Relaxed structures from a DFT study of Na on Al's site at the threading mixed (a+c) dislocation in AlN (P63mc)

They can include metastable forms and reference structures, such as a clean host or a free molecule. Learned potentials proposed many of the starting structures, and made any amorphous part.

The defect in the dipole's cell (Al335N336Na, charge -1, net moment 1 μB), relaxed in r2SCAN:
672
Lattice="18.421 -18.8895 1.8583 18.7425 18.8895 -2.6399 0 0 9.9566" pbc="T T T"
N 21.324 8.98 -1.511
N 16.712 11.727 -1.47
N 22.892 11.658 -1.539
Al 27.527 7.232 -1.381
N 19.831 11.693 -1.422
N 15.302 14.476 -1.373
Al 25.947 9.86 -1.256
N 18.459 14.412 -1.254
N 21.546 14.377 -1.283
Al 13.501 9.931 -1.14
Al 26.135 4.587 -0.977
Al 15.121 7.197 -0.988
Al 24.465 7.21 -1.043
Al 22.884 9.873 -0.985
Al 24.458 12.527 -1.016
N 17.298 17.144 -0.983
N 20.375 17.097 -0.986
Al 18.276 7.208 -0.87
Al 21.39 7.199 -0.888
Al 16.662 9.909 -0.934
Al 19.795 9.892 -0.882
Al 15.141 12.636 -0.933
Al 16.854 4.513 -0.783
Al 23.083 4.518 -0.807
Al 18.298 12.595 -0.795
Al 21.403 12.571 -0.82
Al 31.506 1.021 -0.67
Al 34.486 0.996 -0.67
Al 27.952 2.003 -0.731
Al 19.988 4.517 -0.747
Al 18.701 1.821 -0.56
Al 21.797 1.82 -0.573
Al 24.888 1.851 -0.632
N 31.905 4.833 -0.551
Al 16.942 15.328 -0.612
Al 20.053 15.284 -0.583
Al 29.577 -0.557 -0.513
Al 23.603 -0.877 -0.352
Al 26.671 -0.805 -0.353
Al 18.885 18.011 -0.292
Al 33.329 3.783 -0.214
Al 25.465 -3.568 -0.084
Al 9.436 0.455 -0.065
N 30.379 -4.308 -0.007
Al 3.478 0.871 0.05
N 7.084 4.411 -0.018
Al 28.648 -3.474 0.139
Al 6.539 0.781 0.052
Al 27.19 -6.257 0.205
Al 13.181 -3.67 0.232
Na 30.702 3.128 0.184
N 8.832 7.091 0.309
Al 5.411 3.538 0.379
N 10.371 4.264 0.487
N 27.459 7.248 0.493
N 10.407 9.902 0.471
Al 30.356 -6.142 0.561
N 8.709 -4.656 0.629
Al 8.609 3.43 0.601
N 25.9 9.89 0.626
Al 11.766 -6.356 0.7
N 29.148 4.596 0.728
Al 7.185 6.203 0.7
N 11.968 7.105 0.664
N 7.17 -7.269 0.798
N 24.444 7.207 0.845
N 13.524 9.929 0.777
N 32.655 -1.639 0.907
N 26.103 4.55 0.898
N 15.136 7.183 0.924
N 22.86 9.887 0.907
N 24.407 12.567 0.871
Al 10.263 -9.003 0.979
Al 10.264 -3.867 0.99
N 13.688 4.407 0.975
Al 29.054 6.446 0.956
N 18.285 7.201 1.033
N 21.386 7.197 1.008
N 16.671 9.91 0.972
N 19.788 9.899 1.018
N 15.158 12.65 0.975
Al 32.233 -3.444 1.108
N 27.948 1.896 1.144
N 16.872 4.492 1.125
N 23.08 4.504 1.087
Al 10.36 6.117 1.05
Al 27.477 9.014 1.05
N 18.286 12.612 1.108
N 21.371 12.595 1.077
Al 8.741 -6.404 1.203
N 5.811 -4.57 1.166
N 34.498 1.02 1.231
N 31.449 1.224 1.25
N 19.999 4.503 1.154
Al 11.939 8.962 1.208
N 12.506 1.612 1.338
N 15.618 1.764 1.326
N 18.72 1.802 1.342
N 21.812 1.802 1.328
N 24.897 1.82 1.272
N 16.902 15.349 1.293
N 20.007 15.317 1.318
N 29.567 -0.651 1.354
Al 13.562 6.253 1.429
Al 26.02 6.337 1.363
Al 24.421 8.985 1.394
Al 13.519 11.769 1.37
N 7.786 -1.961 1.499
N 23.62 -0.902 1.548
N 26.677 -0.855 1.547
Al 27.659 3.678 1.48
Al 15.082 9.013 1.47
Al 22.91 11.654 1.548
N 4.713 -1.833 1.601
N 11.325 -1.32 1.638
N 14.363 -0.987 1.64
N 17.453 -0.912 1.579
N 20.539 -0.905 1.552
Al 34.252 -0.81 1.591
Al 12.169 3.438 1.552
Al 16.728 6.311 1.611
Al 22.955 6.303 1.575
Al 18.231 9.006 1.594
Al 21.343 8.987 1.571
Al 16.695 11.714 1.599
N 18.842 18.049 1.607
N 22.305 -14.389 1.696
N 19.186 -14.338 1.691
Al 7.371 -3.742 1.726
Al 15.336 3.583 1.73
Al 24.658 3.633 1.695
N 33.271 3.781 1.67
Al 19.859 6.309 1.655
Al 19.828 11.684 1.656
Al 15.259 14.44 1.69
N 16.139 -14.264 1.799
N 19.255 -3.608 1.762
N 22.355 -3.619 1.751
N 25.486 -3.604 1.825
Al 31.327 -0.593 1.806
N 9.41 0.486 1.797
Al 18.473 3.614 1.794
Al 21.58 3.611 1.782
Al 18.431 14.389 1.82
Al 21.531 14.357 1.8
Al 18.821 -17.976 1.92
N 20.917 -11.687 1.851
N 24.069 -11.741 1.927
N 17.819 -11.636 1.923
N 19.425 -8.987 1.939
N 22.544 -9.023 1.932
N 20.943 -6.315 1.878
N 24.068 -6.328 1.928
N 16.183 -3.621 1.864
N 6.549 0.82 1.942
N 3.498 0.898 1.949
Al 26.493 0.976 1.937
Al 29.549 1.221 1.886
N 17.849 -6.295 1.952
Al 4.379 -3.642 1.978
N 28.667 -3.517 2.041
Al 14.136 0.84 2.019
Al 17.213 0.903 2.005
Al 20.304 0.909 1.997
Al 23.398 0.918 1.973
Al 33.011 1.971 1.982
N 30.039 4.082 2.007
N 16.343 -8.953 2.095
N 25.691 -9.038 2.065
N 27.216 -6.281 2.115
N 13.155 -3.742 2.099
Al 17.267 17.119 2.096
Al 20.346 17.074 2.09
Al 17.625 -15.252 2.244
Al 20.704 -15.294 2.189
N 14.758 -11.549 2.153
N 14.781 -6.319 2.171
Al 19.032 -1.797 2.221
Al 22.118 -1.8 2.206
Al 25.206 -1.774 2.229
Al 28.293 -1.676 2.241
Al 11.17 0.527 2.184
Al 15.959 -1.814 2.288
Al 9.489 -1.495 2.34
Al 6.331 -1.015 2.277
Al 3.224 -0.922 2.325
N 5.432 3.574 2.287
Al 19.347 -12.581 2.414
Al 22.455 -12.619 2.411
N 13.261 -8.934 2.417
Al 20.824 -4.506 2.386
Al 23.944 -4.503 2.42
Al 12.907 -1.954 2.397
Al 20.972 -9.904 2.496
Al 19.405 -7.197 2.515
Al 22.506 -7.215 2.498
N 30.406 -6.159 2.483
Al 17.749 -4.497 2.453
N 8.62 3.434 2.491
Al 31.758 4.678 2.474
Al 16.279 -12.524 2.555
N 11.696 -11.538 2.624
Al 17.887 -9.875 2.582
Al 24.097 -9.936 2.556
Al 25.646 -7.207 2.615
N 11.709 -6.314 2.578
Al 14.724 -4.535 2.648
Al 27.117 -4.435 2.578
Al 5.094 1.744 2.648
Al 2.007 1.803 2.639
N 7.213 6.222 2.61
Al 16.347 -7.187 2.674
Al 8.182 1.591 2.65
Al 27.242 -9.956 2.759
Al 14.834 -9.826 2.83
N 10.137 -3.637 2.761
N 28.921 6.487 2.814
Al 13.272 -12.451 2.913
N 10.196 -8.963 2.856
Al 28.799 -7.134 2.878
N 27.407 9.024 2.936
Al 13.295 -7.18 2.993
N 32.16 -3.468 2.98
Al 7.083 4.372 3.044
N 10.416 6.119 2.973
N 8.681 -6.342 3.08
Al 11.7 -4.53 3.096
Al 30.423 -4.319 3.084
N 11.973 8.949 3.125
Al 11.788 -9.818 3.244
N 27.502 3.658 3.325
N 13.59 6.238 3.34
N 25.943 6.319 3.256
N 24.374 8.974 3.284
N 13.545 11.771 3.287
Al 10.258 -7.224 3.449
N 12.148 3.45 3.443
Al 8.8 7.08 3.369
N 15.099 9.008 3.381
N 22.89 11.661 3.439
N 34.213 -0.77 3.486
Al 28.993 4.739 3.454
N 16.722 6.297 3.517
N 22.902 6.282 3.471
N 18.229 9.003 3.497
N 21.32 8.981 3.467
Al 10.378 9.9 3.533
N 16.713 11.724 3.507
N 7.272 -3.654 3.592
N 15.313 3.564 3.637
N 24.569 3.596 3.591
Al 10.421 4.295 3.575
N 19.831 6.292 3.555
Al 27.472 7.298 3.629
N 19.83 11.694 3.556
N 15.306 14.467 3.603
Al 8.827 -4.609 3.747
N 31.283 -0.547 3.671
N 29.478 1.251 3.748
N 18.436 3.59 3.698
N 21.523 3.581 3.682
Al 11.949 7.118 3.724
Al 25.93 9.882 3.726
N 18.458 14.412 3.725
N 21.545 14.378 3.696
N 18.84 -17.947 3.823
N 26.441 0.945 3.841
Al 13.5 9.93 3.838
Al 7.218 -7.249 3.893
N 4.313 -3.597 3.87
N 14.109 0.807 3.914
N 17.177 0.871 3.904
N 20.258 0.876 3.899
N 23.344 0.879 3.874
N 32.995 2.038 3.861
Al 24.445 7.214 3.933
Al 32.629 -1.651 4.007
Al 13.664 4.451 4.036
Al 26.083 4.581 4.021
Al 15.119 7.197 3.99
Al 16.662 9.908 4.043
Al 22.877 9.877 3.994
Al 24.452 12.534 3.963
Al 15.143 12.632 4.042
N 17.292 17.144 3.999
N 20.374 17.097 3.992
N 20.717 -15.266 4.093
N 17.613 -15.222 4.142
N 18.991 -1.829 4.12
N 22.078 -1.833 4.107
N 25.17 -1.812 4.129
N 28.249 -1.729 4.129
N 11.152 0.561 4.059
Al 18.273 7.209 4.108
Al 21.382 7.202 4.091
Al 19.792 9.893 4.096
N 15.918 -1.851 4.184
N 9.429 -1.38 4.244
N 6.275 -0.96 4.18
N 3.173 -0.878 4.226
Al 16.85 4.513 4.195
Al 19.978 4.517 4.232
Al 23.055 4.521 4.177
Al 18.297 12.595 4.183
Al 21.4 12.572 4.159
N 19.348 -12.559 4.311
N 22.469 -12.595 4.314
Al 5.824 -4.591 4.263
N 17.707 -4.522 4.347
N 20.795 -4.527 4.286
N 23.927 -4.526 4.327
N 12.886 -2.007 4.276
Al 34.458 0.992 4.31
Al 27.915 2.041 4.275
N 16.263 -12.505 4.446
N 20.969 -9.895 4.397
N 19.382 -7.204 4.412
N 22.499 -7.222 4.402
Al 31.339 1.312 4.384
Al 12.506 1.678 4.408
Al 15.602 1.796 4.4
Al 18.699 1.821 4.418
Al 21.79 1.819 4.406
Al 24.868 1.85 4.352
N 31.765 4.731 4.399
Al 16.939 15.328 4.365
Al 20.052 15.285 4.395
Al 17.346 -17.037 4.539
N 17.869 -9.866 4.476
N 24.109 -9.93 4.464
N 25.656 -7.219 4.528
N 14.663 -4.565 4.532
N 27.115 -4.467 4.494
Al 29.572 -0.516 4.488
N 8.134 1.654 4.542
N 1.968 1.844 4.537
N 5.057 1.79 4.547
N 16.305 -7.195 4.563
Al 7.733 -2.035 4.599
Al 20.521 -0.887 4.629
Al 23.603 -0.88 4.627
Al 26.671 -0.814 4.626
N 27.27 -9.966 4.676
N 14.795 -9.825 4.717
Al 4.681 -1.864 4.678
Al 11.294 -1.202 4.734
Al 14.349 -0.944 4.716
Al 17.437 -0.888 4.657
Al 33.297 3.738 4.704
Al 18.882 18.012 4.685
Al 19.197 -14.372 4.772
Al 22.316 -14.418 4.769
N 13.209 -12.41 4.792
N 28.829 -7.155 4.796
Al 19.243 -3.592 4.841
Al 22.337 -3.601 4.825
Al 16.121 -14.309 4.892
Al 20.923 -11.702 4.929
N 13.239 -7.198 4.876
Al 16.183 -3.596 4.95
Al 25.465 -3.572 4.897
Al 9.435 0.454 4.913
Al 24.06 -11.753 4.995
Al 17.835 -11.662 5.005
Al 19.431 -8.991 5.02
Al 22.536 -9.021 5.006
Al 17.853 -6.287 5.036
Al 20.934 -6.305 4.955
Al 24.05 -6.312 5.001
N 11.617 -4.607 4.965
N 30.383 -4.316 4.976
Al 6.538 0.781 5.03
Al 3.476 0.871 5.028
N 7.082 4.411 4.96
N 11.732 -9.816 5.122
Al 25.67 -9.035 5.132
Al 28.652 -3.472 5.121
Al 16.365 -8.964 5.186
Al 27.191 -6.258 5.185
Al 13.182 -3.667 5.21
Al 14.792 -11.608 5.254
N 10.197 -7.245 5.327
Al 14.805 -6.302 5.266
N 28.955 4.739 5.302
N 8.831 7.091 5.287
Al 5.409 3.538 5.357
N 10.406 9.903 5.45
Al 13.312 -8.951 5.512
Al 30.356 -6.147 5.541
Al 30.505 3.81 5.504
N 10.37 4.264 5.465
N 27.443 7.292 5.506
N 8.708 -4.648 5.608
Al 8.608 3.43 5.579
N 11.967 7.105 5.642
N 25.895 9.903 5.611
Al 11.776 -11.556 5.743
Al 11.765 -6.349 5.678
Al 7.184 6.203 5.678
N 7.162 -7.255 5.775
N 24.43 7.215 5.819
N 13.524 9.927 5.755
N 32.649 -1.655 5.894
N 26.105 4.562 5.907
Al 29.039 6.445 5.889
N 15.135 7.182 5.903
N 22.856 9.891 5.886
N 24.405 12.572 5.851
Al 10.248 -8.987 5.952
Al 10.264 -3.86 5.969
N 13.688 4.407 5.953
Al 10.359 6.117 6.029
N 18.284 7.2 6.012
N 21.383 7.198 5.987
Al 27.476 9.043 6.044
N 16.672 9.907 5.951
N 19.786 9.899 5.996
N 15.163 12.637 5.951
N 5.808 -4.565 6.144
Al 32.234 -3.458 6.072
N 16.871 4.491 6.103
N 19.998 4.503 6.133
N 23.075 4.508 6.07
N 18.286 12.611 6.086
N 21.37 12.597 6.055
Al 8.736 -6.395 6.181
N 34.515 1.022 6.213
N 24.897 1.826 6.248
N 27.985 2.004 6.172
Al 11.938 8.962 6.186
N 29.539 -0.551 6.346
N 31.525 1.199 6.286
N 12.506 1.612 6.316
N 15.618 1.764 6.304
N 18.72 1.802 6.321
N 21.813 1.802 6.307
Al 26.005 6.358 6.339
Al 13.519 11.767 6.348
N 16.902 15.345 6.272
N 20.007 15.317 6.296
N 17.308 -16.996 6.434
Al 13.562 6.253 6.407
Al 15.082 9.012 6.448
Al 24.417 8.991 6.372
N 7.786 -1.959 6.478
N 20.538 -0.905 6.53
N 23.618 -0.9 6.526
N 26.671 -0.836 6.514
Al 12.169 3.438 6.53
Al 27.735 3.811 6.48
Al 22.908 11.656 6.528
N 4.712 -1.831 6.579
N 11.325 -1.32 6.616
N 14.363 -0.987 6.618
N 17.452 -0.913 6.558
Al 34.242 -0.802 6.568
N 33.337 3.789 6.598
Al 16.728 6.31 6.59
Al 19.858 6.308 6.635
Al 22.951 6.307 6.558
Al 18.232 9.004 6.573
Al 21.342 8.988 6.55
Al 16.698 11.708 6.578
Al 19.828 11.684 6.635
N 18.843 18.05 6.584
N 22.302 -14.389 6.674
N 19.175 -14.339 6.668
Al 7.369 -3.738 6.706
N 19.255 -3.609 6.74
N 22.355 -3.618 6.73
Al 31.296 -0.596 6.739
Al 15.336 3.583 6.709
Al 24.659 3.635 6.668
Al 15.268 14.417 6.667
N 16.106 -14.264 6.775
N 20.915 -11.687 6.829
N 16.183 -3.622 6.843
N 25.488 -3.595 6.806
N 9.411 0.487 6.775
Al 18.473 3.614 6.774
Al 21.58 3.611 6.762
Al 18.433 14.388 6.798
Al 21.53 14.358 6.778
Al 18.815 -17.974 6.899
N 24.068 -11.741 6.905
N 17.814 -11.641 6.899
N 19.424 -8.989 6.917
N 22.544 -9.022 6.91
N 17.847 -6.298 6.931
N 20.942 -6.316 6.856
N 24.069 -6.325 6.907
N 6.55 0.821 6.92
N 3.501 0.898 6.926
Al 26.528 1.005 6.881
Al 29.723 1.538 6.948
N 25.691 -9.036 7.044
Al 4.377 -3.639 6.957
N 28.675 -3.494 7.019
Al 14.136 0.84 6.997
Al 17.213 0.902 6.983
Al 20.305 0.909 6.975
Al 23.405 0.92 6.951
Al 33.042 1.998 6.96
N 14.75 -11.58 7.137
N 16.339 -8.963 7.075
N 14.783 -6.32 7.149
N 27.219 -6.274 7.095
N 13.157 -3.743 7.077
Al 17.27 17.118 7.07
Al 20.346 17.073 7.067
Al 17.607 -15.251 7.215
Al 20.698 -15.294 7.166
Al 19.032 -1.798 7.199
Al 22.118 -1.799 7.184
Al 25.21 -1.76 7.204
Al 28.298 -1.633 7.191
Al 11.171 0.527 7.162
Al 15.959 -1.815 7.267
Al 9.488 -1.492 7.318
Al 6.33 -1.013 7.256
Al 3.223 -0.921 7.303
N 5.435 3.574 7.265
N 30.4 3.632 7.349
Al 19.345 -12.582 7.391
Al 22.454 -12.619 7.388
N 13.265 -8.936 7.394
Al 17.749 -4.499 7.431
Al 20.824 -4.506 7.364
Al 23.946 -4.499 7.397
Al 12.907 -1.955 7.375
Al 16.281 -12.534 7.54
Al 20.972 -9.905 7.475
Al 24.097 -9.935 7.534
Al 19.405 -7.198 7.493
Al 22.507 -7.214 7.476
N 30.407 -6.16 7.462
N 8.621 3.435 7.469
N 11.707 -11.531 7.608
Al 17.887 -9.878 7.561
Al 25.648 -7.203 7.592
N 11.713 -6.315 7.557
Al 14.724 -4.536 7.627
Al 27.124 -4.421 7.553
Al 8.182 1.592 7.629
Al 5.096 1.745 7.626
Al 2.011 1.804 7.616
Al 31.938 4.634 7.612
N 7.214 6.222 7.588
Al 27.242 -9.955 7.738
Al 16.345 -7.193 7.652
N 10.139 -3.638 7.741
Al 14.829 -9.842 7.807
N 10.198 -8.959 7.832
N 28.997 6.329 7.792
Al 13.259 -12.474 7.87
Al 28.799 -7.133 7.857
N 32.178 -3.501 7.95
N 27.436 8.987 7.925
Al 13.297 -7.183 7.971
Al 7.084 4.373 8.023
N 10.417 6.119 7.951
N 8.682 -6.34 8.059
Al 11.702 -4.531 8.074
Al 30.425 -4.318 8.058
N 11.973 8.95 8.103
Al 11.79 -9.815 8.223
N 25.958 6.317 8.221
N 13.59 6.238 8.318
Al 8.801 7.081 8.348
N 24.381 8.968 8.261
N 13.545 11.774 8.266
Al 10.261 -7.221 8.425
N 12.149 3.451 8.422
N 27.682 3.741 8.41
N 15.1 9.009 8.359
N 34.209 -0.773 8.464
N 16.724 6.297 8.495
N 19.836 6.292 8.535
N 22.916 6.282 8.453
N 18.23 9.003 8.476
Al 10.379 9.901 8.512
N 7.272 -3.652 8.572
N 31.27 -0.69 8.613
N 15.315 3.564 8.615
N 24.615 3.597 8.56
Al 10.422 4.295 8.553
Al 29.315 4.617 8.56
Al 8.828 -4.608 8.725
N 18.441 3.59 8.677
N 21.54 3.583 8.661
Al 11.95 7.118 8.703
N 18.849 -17.95 8.8
N 4.312 -3.595 8.849
N 26.466 0.957 8.785
N 29.615 1.288 8.839
Al 7.215 -7.24 8.875
N 14.11 0.807 8.893
N 17.178 0.871 8.882
N 20.263 0.878 8.877
N 23.357 0.885 8.854
N 33.002 2.042 8.861
Al 32.654 -1.739 8.95
N 11.153 0.561 9.037
Al 13.666 4.451 9.014
N 20.725 -15.266 9.07
N 17.638 -15.222 9.113
N 18.991 -1.828 9.099
N 22.079 -1.83 9.086
N 25.171 -1.802 9.107
N 28.231 -1.718 9.088
Al 5.823 -4.588 9.242
N 15.917 -1.851 9.163
N 9.429 -1.38 9.222
N 6.274 -0.96 9.159
N 3.173 -0.877 9.204
N 19.354 -12.557 9.289
N 22.471 -12.594 9.292
N 17.707 -4.523 9.325
N 20.795 -4.526 9.265
N 23.928 -4.523 9.305
N 12.886 -2.009 9.254
N 16.28 -12.503 9.428
N 20.971 -9.893 9.375
N 24.11 -9.929 9.442
N 19.382 -7.203 9.39
N 22.5 -7.22 9.38
Al 12.507 1.678 9.386
Al 15.603 1.795 9.379
Al 17.359 -17.036 9.508
N 17.872 -9.864 9.454
N 16.304 -7.198 9.541
N 25.656 -7.217 9.505
N 14.662 -4.568 9.511
N 27.115 -4.463 9.468
N 8.134 1.655 9.52
N 1.972 1.845 9.516
N 5.058 1.79 9.526
Al 7.733 -2.034 9.578
Al 17.437 -0.889 9.635
Al 20.521 -0.886 9.607
Al 19.21 -14.37 9.749
Al 22.321 -14.417 9.747
N 13.228 -12.465 9.732
N 27.271 -9.965 9.655
N 14.795 -9.835 9.69
Al 4.681 -1.863 9.656
Al 11.294 -1.203 9.712
Al 14.349 -0.945 9.695
N 28.83 -7.153 9.775
Al 19.242 -3.592 9.819
Al 22.337 -3.599 9.803
Al 16.161 -14.309 9.863
Al 20.926 -11.7 9.907
N 13.239 -7.209 9.855
Al 20.935 -6.304 9.933
N 11.617 -4.612 9.943
Al 16.182 -3.598 9.928
Al 24.061 -11.752 9.973
Al 17.844 -11.658 9.987
Al 19.432 -8.989 9.999
Al 22.537 -9.02 9.984
Al 17.852 -6.288 10.014
Al 24.051 -6.31 9.979
N 11.739 -9.85 10.102
Al 25.67 -9.035 10.11
Al 14.792 -11.621 10.226
Al 16.363 -8.968 10.163
Al 14.803 -6.306 10.244
N 10.202 -7.259 10.304
Al 13.313 -8.964 10.491
Al 11.81 -11.605 10.706
N 17.32 -16.994 11.408
